First-principles data

At the r²SCAN+D3(BJ) level, Br14 Cu3 Li12 Se1 (Cm, No. 8) shows a computed widest gap near the Fermi level of 2.521 eV and a computed gap between filled and empty levels of 0.000 eV. At the LDA level, a neutral Te vacancy (site 3 of 7) in W4STe7 (P3m1) (36-atom cell, from the pure elements) (remark: doubtful: it includes the strain energy of another functional's geometry) shows a defect formation energy of 3.04 eV.